Calculated properties

HSE06 hybrid DFT run on alpha-quartz SiO₂ in P3₂21, no. 154, Ge–N defect pair (Ge_Si–N_O), charge state 0, total spin 1/2, approximate point group C1 finished: net spin magnetization summed over all Ge sites = 0.00 electrons, net spin magnetization summed over all N sites = 0.90 electrons, net spin magnetization summed over all O sites = 0.09 electrons, net spin magnetization summed over all Si sites = 0.01 electrons
r2SCAN on HSE06 geometries run on alpha-quartz GeO2 in P3121, vacancy of Ge, charge -3, spin 1/2, about C1 symmetry (remark: this charge is never the stable one) finished: net spin magnetization summed over all Ge sites = -0.01 electrons, net spin magnetization summed over all O sites = 1.01 electrons
DD-PBE0 on HSE06 geometries run on zinc-blende SiGe in F4̄3m, no. 216, vacant Si site (Va_Si), spin-1/2 center in the ordered alloy, -3 charge state, symmetry close to C_2v finished: net spin magnetization summed over all Ge sites = 0.58 electrons, net spin magnetization summed over all Si sites = 0.42 electrons
HSE06 hybrid DFT run on β-Si₃N₄, Ge–vacancy defect pair (Ge_Si–Va_N), defect charge -2, S = 1/2, N position (3 × Si, d_avg = 1.74 Å), ~Cs point symmetry finished: net spin magnetization summed over all Ge sites = 0.34 electrons, net spin magnetization summed over all N sites = 0.35 electrons, net spin magnetization summed over all Si sites = 0.31 electrons